compound  symmetry  functional  result
LiAgC2  P-6m2  r2SCAN shifted to the HSE06 gap  long-wavelength refractive index 2.06; electronic contribution to the dielectric constant 4.25; RI at 589 nm 2.18; birefringence Δn at long wavelengths 0.382; 589 nm birefringence 0.389; photon energy hν at the 1 per micron onset of direct absorption 3.31 eV
Zn2NF  I-42d  r2SCAN  ΔE_f -0.99 eV/atom
CaAg2AlF8  P2/m  r2SCAN shifted to the HSE06 gap  refractive index n_b at 589 nm 0.86; real part of the refractive index at 589 nm with the electric field 29° off the a axis 1.49; refractive index at 33° from [001] at a wavelength of 589 nm 1.69
Sr3Ag2Sn7  P2/m  r2SCAN  silver electric field gradient (V_zz) -1.87 ×10²¹ V/m²; EFG asymmetry parameter η at the Ag site 0.04